Computed values

amorphous InGaZnO4, O atom (bonded to 1 In and 2 Ga; to 2 In and 2 Ga without the defect; 2.34 Å from the defect) at interstitial H (charge -1; as a hydroxyl; nearest metals Zn at 2.2 Å, Zn at 2.3 Å, Ga at 2.4 Å, In at 2.7 Å and In at 3.0 Å); r2SCAN (remark: not checked against measurements; a learned potential made the glass; it may ionize in a larger cell; metals trap two of the electrons, and in HSE06 such forms are almost never as stable as charge +1; includes a lasting rearrangement of the glass; without the cell's charged background, about 0.2 eV higher per unit of positive charge; with the core hole its sign may differ); initial-state oxygen 1s core-electron binding energy minus its mean value in the film without defects -0.10 eV; defect-induced initial-state shift in the O 1s binding energy of the same atom 0.00 eV
In-Ga-O in the amorphous phase (In:Ga at. ratio 2:1), O atom (bonded to 2 In and 2 Ga; 3.39 Å from the defect) at an O vacancy (charge 0; the missing O was bonded to 2 In and 1 Ga; nearest metals In at 1.5 Å, In at 1.8 Å, Ga at 1.9 Å, Ga at 3.5 Å and In at 3.6 Å); r2SCAN (remark: not checked against measurements; a learned potential made the glass; with the core hole its sign may differ); initial-state oxygen 1s core-electron binding energy minus its mean value in the film without defects 0.04 eV; defect-induced initial-state shift in the O 1s binding energy of the same atom -0.29 eV